{"formula": "CuZnAl4Sb5", "sg": "I-4, No. 82", "xc": "r²SCAN", "net moment [μB per atom]": 0.0}
{"formula": "MnTl2Bi2", "sg": "Ibam", "xc": "r²SCAN", "net moment [μB per atom]": 0.0}
{"formula": "NaBiS2", "sg": "Fdd2, No. 43", "xc": "HSE06+D3", "net moment [μB per atom]": 0.0}
{"formula": "Ba2Cd3Al", "sg": "R-3m, No. 166", "xc": "r2SCAN+rVV10", "net moment [μB per atom]": 0.0}
{"formula": "KBaTa2S6", "sg": "P-3m1, No. 164", "xc": "PBEsol", "net moment [μB per atom]": 0.0}
{"formula": "LiCa6Al", "sg": "I4/mmm, No. 139", "xc": "r²SCAN", "net moment [μB per atom]": 0.0}
{"formula": "Ba2BiF", "sg": "Cmcm, No. 63", "xc": "r2SCAN+rVV10", "net moment [μB per atom]": 0.0}
{"formula": "NaNi2AlO6", "sg": "P2/c", "xc": "r2SCAN+rVV10", "net moment [μB per atom]": 0.0}
{"formula": "PdCr3O8", "sg": "C2/m", "xc": "r²SCAN", "net moment [μB per atom]": 0.2}
{"formula": "Ba2ZnGe3", "sg": "P6/mmm, No. 191", "xc": "r2SCAN+rVV10", "net moment [μB per atom]": 0.0}
{"formula": "Li2CoH7", "sg": "Imm2, No. 44", "xc": "r²SCAN", "net moment [μB per atom]": 0.0}
{"formula": "BaReO3Cl3", "sg": "Pc, No. 7", "xc": "r2SCAN+rVV10", "net moment [μB per atom]": 0.0}
{"formula": "ZrTiNbAs", "sg": "I-4, No. 82", "xc": "r²SCAN", "net moment [μB per atom]": 0.0}
{"formula": "Na2PbCdO4", "sg": "C2/m, No. 12", "xc": "r²SCAN", "net moment [μB per atom]": 0.0}
{"formula": "CsMo3O8", "sg": "P-3m1, No. 164", "xc": "r²SCAN", "net moment [μB per atom]": 0.0}
{"formula": "La5Pt2Bi", "sg": "I4/mcm", "xc": "PBE", "net moment [μB per atom]": 0.0}